surface reaction Mo(NH)(PF3)4(ads) → Mo(NH)(PF3)3(ads) + PF3(ads) on Mo/N-terminated β-Mo2N(001); harmonic transition-state theory on rev-vdW-DF2 (remark: this method missed its lab check on barriers; further bonds break past the saddle); log10 of the site-normalized backward rate constant in s⁻¹ at unit coverages, 300 °C: 7.7
α-cristobalite SiO2(101) with 4.9 single silanols per nm², reaction O-SbI2* + H2O → O-SbI(OH)* + HI (co-reactant's ligand exchange; following O-H* + SbI3 → O-SbI2* + HI; the grafted Sb is bonded to one O of the surface), 1.63 nm² cell; HSE06-D3(BJ)//r2SCAN+rVV10 (remark: not checked against measurements); adsorption energy before reaction (negative if bound): -0.72 eV; energy of reaction between isolated reactants and isolated products: 0.76 eV; ΔE_rxn from the separated reactants to the adsorbed products, prior to desorption: 0.41 eV; desorption energy of the gas-phase product: 0.35 eV
SiH2Cl2 adsorbed on the clean β-Si3N4(10-10) surface, not dissociated, surface concentration 0.76E14 cm-2; ωB97M-V//r2SCAN+rVV10 (remark: not checked against measurements; at best metastable, as a reacted form is lower in r2SCAN+rVV10); adsorption energy, defined as E(adsorbate/surface) − E(surface) − E(free adsorbate): -1.12 eV
rutile GeO2 in P42/mnm, Ru on Ge's site, charge 0, spin 1, about D2h symmetry, nucleus: Ru with 6 O at 1.95 Å, part of the defect and with the most spin; PBEsol on HSE06 geometries (remark: not checked against measurements); C_Q(¹⁰¹Ru): 192 MHz
Al-doped GaAs (F-43m, 6.9×10²⁰ cm⁻³, 3.12% of Ga sites substituted), neutral dopants in a periodic supercell, undoped r2SCAN lattice parameters, without SOC; LAK on r2SCAN geometries (remark: the same calculation in HSE06 missed its lab check); computed bandgap shift upon doping, measured between the host-like band edges: 0.041 eV
moly disilicide (MoSi2) in I4/mmm, No. 139, palladium diffusion via vacancies, substitutional on the Mo site, paired with V_Mo; optB86b-vdW on r2SCAN geometries (remark: the same calculation in r2SCAN missed its lab check; may not be converged with the cell's size; an upper bound); activation energy of diffusion at a fixed vacancy concentration: 5.60 eV
IGZO (ZnInGaO4) in R3m, No. 160, cerium substituting for zinc, ordered structure, charge state +2, phonon-carrier scattering neglected, defect concentration 1×10²⁰ cm⁻³, directionally averaged; HSE06 (partly with r2SCAN force constants) + T-matrix and Boltzmann transport (remark: the same calculation in r2SCAN missed its lab check on dopants that give free carriers; the defect's scattering is probably a little low; the real, disordered material conducts heat much less well; probably a little high, from the phonon mesh); decrease in the lattice contribution to the thermal conductivity at 300 K: 39 %; excess thermal resistivity at 300 K: 26 m K/kW
Si-Si scission by NH2O⁻(aq) (Si model cluster: SiH(OH)2-SiH3), with 3 extra explicit water molecules and 1 M etchant, via an associative route; PBE0-D3(BJ)/SMD//B3LYP-D4 (remark: this method missed its lab check); G(product complex) − G(separated reactants) at 25 °C: -102.9 kJ/mol
the gas-phase ligand exchange NbH3Cp2 + AlCl3 → NbH3CpCl + AlCpCl2; ωB97X-D3(BJ); singlet TS entropy with respect to the isolated reactants (step 1 of 2, 298 K, 1 bar): -170.5 J/(mol K); zero-point vibrational energy (ZPVE) of the transition state relative to the separated reactants for singlet step 1 of 2: 0.3 kJ/mol
SiOC(CH3)(CHC(CH3)(O))* → acac* + Si* on the Rh(100) surface, acac: acetylacetonate; RPBE//rev-vdW-DF2 (remark: not checked against measurements); ΔE_rxn (species adsorbed separately): 0.03 eV
intermediate in the aqueous cleavage of the Si-O bond of Si(OSiH3)(CH3)2-OSiH3 (a cluster model of a low-k organosilicate) by F⁻, 3 further explicit waters, etchant at 1 mol/L, associative path; at this point: adduct; ωB97M-V/SMD//B3LYP-D4; Si-O Wiberg bond order (bond to the leaving group): 0.54; intrinsic atomic orbital partial charge on the central silicon atom: 1.68 e; IAO atomic charge on the departing O atom: -1.05 e; Si-F Wiberg bond order (new bond): 0.33
reaction MoCp2Cl2* + O* → Mo(cyclo[CCHCHCHCH])CpCl2* + OH* on Mo(110) precovered with 9.1 O per nm², 1.75 nm² of surface per periodic cell; harmonic transition-state theory on r2SCAN+rVV10//rev-vdW-DF2 (remark: the same calculation in rev-vdW-DF2 missed its lab check on clean surfaces' barriers; the barrier may be far too high, as the path may not begin at the reactant's lowest pose; may be too fast, as any rise to the separated fragments isn't counted); log10 of the forward rate constant in site⁻¹ s⁻¹ at 200 °C and unit coverages: -1.8; log10 of the forward rate constant in site⁻¹ s⁻¹ at 300 °C and unit coverages: 0.8; log10 of the forward rate constant in site⁻¹ s⁻¹ at 400 °C and unit coverages: 2.7
zircon-type ZrSiO4, phosphorus substituting for silicon complexed with nitrogen substituting for oxygen, charge -2, Cs symmetry, atom: the defect's P, with 1 N, 2 O and 1 Si as neighbours; r2SCAN meta-GGA; single-atom spring constant k_max along the stiffest direction with all other atoms clamped: 63.0 eV/Å²; intermediate principal value of the onsite force-constant tensor Φ_ii (all other atoms clamped): 34.2 eV/Å²; on-site force constant along the softest direction (all other atoms fixed): 31.3 eV/Å²
gold (Au) in Fm-3m, No. 225, substitutional Te solute on the Au site at a coherent (111) twin boundary; r2SCAN (VASP) (remark: not checked against measurements); segregation energy at the site closest to the fault plane (negative = bound): -0.066 eV
aluminium (Al) in Fm-3m, No. 225, Sb randomly substituted for Al, 12.0 defects per 100 lattice sites; GGA-PBEsol (remark: a cell changed shape, which a film might not allow); d_min(Sb–Sb): 3.04 Å; closest Sb···Al contact: 2.74 Å; d_min(Al–Al): 2.67 Å
pristine cobalt (0001) substrate, surface Co atom (bonded to H and 9 Co; level with the adsorbate-free surface's top heavy atom; one of 2 alike) beside the adsorbed product of the step BH3 → BH2* + H*, surface coverage 1.19 nm⁻²; r2SCAN+rVV10 (remark: the product may have lower forms); cobalt–hydrogen bond length: 1.75 Å; minimum Co–Co bond length: 2.42 Å; longest Co–Co bond length: 2.48 Å